DFT results

α-La2S3 was studied in r2SCAN+rVV10, where its electron DOS mass mde equals 0.49 mₑ, its conduction-band effective DOS at room temperature equals 8.7e+18 cm^-3, its energy of the next conduction band above the lowest one equals 0.43 eV, its hole eff. mass equals 1.1 mₑ, its density of states effective mass of holes equals 2.1 mₑ and its effective density of states in the valence band at room temperature equals 7.6e+19 cm^-3. Within r2SCAN+U, CrNbMoO6 (space group C2/c) is found to have an electron DOS mass mde of 2.1 mₑ, a conduction-band effective DOS at room temperature of 7.7e+19 cm^-3, an energy of the next same-spin conduction band above the lowest conduction band of 0.27 eV, an energy of the opposite-spin conduction band minimum above the CBM of 0.70 eV, a hole eff. mass of 2.2 mₑ and a density of states effective mass of holes of 2.2 mₑ. Within r2SCAN+U, Sr3LaFe2Ta2O12 (space group P1) is found to have an electron DOS mass mde of 5.2 mₑ, a conduction-band effective DOS at room temperature of 3e+20 cm^-3, an energy of the next same-spin conduction band above the lowest conduction band of 0.05 eV, a hole eff. mass of 18 mₑ, a density of states effective mass of holes of 12 mₑ and an effective density of states in the valence band at room temperature of 1e+21 cm^-3. Rb2WO2F4 (space group C2/m) was studied in r2SCAN, where its electron DOS mass mde equals 24 mₑ, its conduction-band effective DOS at room temperature equals 3e+21 cm^-3, its energy of the next conduction band above the lowest one equals 1.50 eV, its hole eff. mass equals 31 mₑ, its density of states effective mass of holes equals 23 mₑ and its effective density of states in the valence band at room temperature equals 2.8e+21 cm^-3. Within r2SCAN+rVV10, CaMg2SnCl8 (space group P2/m) is found to have an electron DOS mass mde of 4.8 mₑ, a conduction-band effective DOS at room temperature of 2.6e+20 cm^-3, an energy of the next conduction band above the lowest one of 0.12 eV, a hole eff. mass of 1.2 mₑ, a density of states effective mass of holes of 2.3 mₑ and an effective density of states in the valence band at room temperature of 8.9e+19 cm^-3. Within r2SCAN+rVV10, CH4LaNaO7P2 (space group P21/c) is found to have an electron DOS mass mde of 16 mₑ, a conduction-band effective DOS at room temperature of 1.6e+21 cm^-3, an energy of the next conduction band above the lowest one of 0.00 eV, a hole eff. mass of 12 mₑ, a density of states effective mass of holes of 9.8 mₑ and an effective density of states in the valence band at room temperature of 7.7e+20 cm^-3. Within r2SCAN, Cs2(OH)F (space group P21/m) is found to have an electron DOS mass mde of 0.43 mₑ, a conduction-band effective DOS at room temperature of 7e+18 cm^-3, an energy of the next conduction band above the lowest one of 0.47 eV, a hole eff. mass of 9.1 mₑ, a density of states effective mass of holes of 13 mₑ and an effective density of states in the valence band at room temperature of 1.1e+21 cm^-3. antiperovskite Ca3SbN was studied in r2SCAN, where its electron DOS mass mde equals 0.53 mₑ, its conduction-band effective DOS at room temperature equals 9.7e+18 cm^-3, its energy of the next conduction band above the lowest one equals 0.00 eV, its hole eff. mass equals 0.32 mₑ, its density of states effective mass of holes equals 0.61 mₑ and its effective density of states in the valence band at room temperature equals 1.2e+19 cm^-3.